Simulation summary

At the GFN1-xTB (tight binding) level, rhombohedral B$_4$AlNAs$_4$ in R3m, no. 160 shows a volume per atom of 12.8 Å^3/atom.